DFT results

optB88-vdW//rev-vdW-DF2 gives SiH3SiHSiH3 adsorbed on the Co/Si-terminated (100) surface of CoSi precovered with 0.6 iPr-dad per nm² (1.56 nm² cell, iPr-dad: 1,4-diisopropyl-1,4-diazabutadiene) (remark: the same calculation in rev-vdW-DF2 missed its lab check on clean surfaces) a ΔE_form (ref. SiH4(g) and H2(g)) of -3.20 eV. optB88-vdW//rev-vdW-DF2 gives CCHN adsorbed on Co/Si-terminated CoSi2(110) (remark: the same calculation in rev-vdW-DF2 missed its lab check) a formation energy E_f with respect to gaseous CH4, NH3 and H2 of 2.88 eV. rev-vdW-DF2 predicts that HCOO on the methylcyclopentadienyl-modified Ir(211) slab (initial MeCp surface density 1.6 per nm²) (surface cell area 1.82 nm²) (remark: this method missed its lab check on clean surfaces) has a formation energy E_f with respect to gaseous H2O, CH4 and H2 of 0.42 eV. DFT (r2SCAN) predicts that Ge on Al's site near the interface of amorphous Al2O3 on amorphous InGa3Zn2O8 (0.1 Å into the amorphous InGa3Zn2O8 from interface 1, at a site bonded to 5 O, Fermi level at the VBM of amorphous InGa3Zn2O8, against Ge and fcc Al) (remark: one site in one model; not checked against measurements) has a formation energy of the +1 charge state of 1.96 eV. DFT (r2SCAN) predicts that a near-interface interstitial H atom in the SiO2-on-GaN(1-100) stack (5.3 Å into the GaN from interface 1, bonded to 1 N at charge +1, bonded to 3 Ga at charge -1, Fermi level at the VBM of GaN, against H2 molecules) (remark: one site in one model; its depth differs with its charge; not checked against measurements) has a formation energy of the +1 charge state of -0.06 eV. RPBE//rev-vdW-DF2 predicts that Al(N(CH3)2)F adsorbed on Al-terminated Ni2Al3(10-11) (remark: the same calculation in rev-vdW-DF2 missed its lab check) has a formation energy referenced to solid Al and gas-phase CH4, NH3, HF and H2 of -0.19 eV. hybrid DFT (HSE06) predicts that V_N defect in the interface region of a-Al2O3 on a-Si3N4 (3.1 Å into the amorphous Si3N4 from interface 2, site bonded to 3 Si, EF at the VBM of amorphous Si3N4, vs. N2 molecules) (remark: one site in one model; not converged with the cell's size; not checked against measurements) has a formation energy of the +1 charge state of 0.95 eV. rev-vdW-DF2 gives N atom on the mixed Al/Co-terminated CoAl(110) surface carrying 14.3 extra Al per nm² (surface cell area 0.91 nm²) (remark: this method missed its lab check on clean surfaces; the surface itself rearranges) a ΔE_form (ref. NH3(g) and H2(g)) of -0.93 eV and an adsorption energy difference from the bare surface (positive if weaker) of -0.98 eV.